Calculated properties

crystal, system, method, result
"IM2 (aqueous Ge–Sn cleavage by HF2⁻, GeF3-SnH3 cluster model of GeSn)", "3 further explicit waters, etchant at 1 mol/L, associative path; at this point: adduct", ωB97M-V/SMD//B3LYP-D4, Ge-Sn Wiberg bond order (bond to the leaving group) 0.86; intrinsic atomic orbital charge on the central Ge 1.44 e; intrinsic atomic orbital charge on the leaving Sn 0.46 e
the first transition state in the aqueous cleavage of the Ge-Sn bond of GeH2(OH)-SnH3 (a cluster model of GeSn) by water, "3 further explicit waters, in pure water, direct path with no adduct; at this point: Ge-O forms and Ge-Sn breaks", ωB97M-V/SMD//B3LYP-D4, Ge-Sn Wiberg bond order (bond to the leaving group) 0.05; intrinsic atomic orbital charge on the central Ge 1.19 e; intrinsic atomic orbital charge on the leaving Sn -0.22 e; Ge-O Wiberg bond order (forming bond) 0.62
the first intermediate in the aqueous oxidation of the Ge-Sn bond of GeF3-SnH3 (a cluster model of GeSn) by H2O2, "3 further explicit waters, etchant at 1 mol/L, multistep oxidation; at this point: with the bond whole", ωB97M-V/SMD//B3LYP-D4, Ge-Sn Wiberg bond order (bond to the leaving group) 0.51; intrinsic atomic orbital charge on the central Ge 1.20 e; intrinsic atomic orbital charge on the leaving Sn 0.84 e
TS2 for Ge–Sn bond cleavage in Ge(OH)3-SnH3 (GeSn cluster model) by aqueous HF2⁻, "3 further explicit waters, etchant at 1 mol/L, associative path; at this point: Ge-Sn breaks", ωB97M-V/SMD//B3LYP-D4, Ge-Sn Wiberg bond order (bond to the leaving group) 0.08; intrinsic atomic orbital charge on the central Ge 1.81 e; intrinsic atomic orbital charge on the leaving Sn -0.18 e